Calculated properties

compound	case	functional	result
gaseous YCp2⁺	singlet, cation of: bis(cyclopentadienyl)yttrium	ωB97X-D3(BJ)	zero-point energy E_ZP 4.614 eV
gaseous AlHMe2⁺	doublet, cation of: hydridodimethylaluminium (DMAH)	ωB97X-D3(BJ)	zero-point energy E_ZP 2.055 eV
gaseous Pt(PF3)2⁻	doublet, anion of: bis(trifluorophosphine)platinum	ωB97X-D3(BJ)	zero-point energy E_ZP 0.534 eV
gaseous tBuSH	name: tert-butanethiol	ωB97X-D3(BJ)	zero-point energy E_ZP 3.589 eV
gaseous n-C3F7OCF=CF2	name: perfluoro(propyl vinyl ether)	ωB97X-D3(BJ)	zero-point energy E_ZP 1.760 eV
gaseous TiFCl2	name: dichlorofluorotitanium	ωB97X-D3(BJ)	zero-point energy E_ZP 0.126 eV
gaseous [NbCl5]2	name: niobium pentachloride dimer	ωB97X-D3(BJ)	zero-point energy E_ZP 0.414 eV
gaseous Co(OMe)2⁻	triplet, anion of: dimethoxocobalt	ωB97X-D3(BJ)	zero-point energy E_ZP 2.187 eV
gaseous NbO⁺	triplet, cation of: niobium monoxide	ωB97X-D3(BJ)	zero-point energy E_ZP 0.070 eV; harmonic frequency ω_e 1135 cm^-1
gaseous Rh(OH)3⁻	doublet, anion of: trihydroxorhodium	ωB97X-D3(BJ)	zero-point energy E_ZP 1.077 eV; lowest harmonic vibrational wavenumber 137 cm^-1; highest ν_harm 3842 cm^-1
gaseous c-C4H2F4⁻	doublet, anion of: 3,3,4,4-tetrafluorocyclobutene	ωB97X-D3(BJ)	zero-point energy E_ZP 1.391 eV
gaseous Pt(acac)2⁻	doublet, anion of: bis(acetylacetonato)platinum	ωB97X-D3(BJ)	zero-point energy E_ZP 6.115 eV
gaseous Hf(NCO)	name: (isocyanato)hafnium	ωB97X-D3(BJ)	zero-point energy E_ZP 0.348 eV; lowest harmonic vibrational wavenumber 51 cm^-1; highest ν_harm 2336 cm^-1
gaseous Nb(OMe)3⁺	doublet, cation of: trimethoxoniobium	ωB97X-D3(BJ)	zero-point energy E_ZP 3.440 eV
gaseous SeMe(vinyl)⁺	doublet, cation of: methyl(vinyl)selenium	ωB97X-D3(BJ)	zero-point energy E_ZP 2.179 eV
gaseous ZrCp(NMe2)	name: (cyclopentadienyl)(dimethylamido)zirconium	ωB97X-D3(BJ)	zero-point energy E_ZP 4.499 eV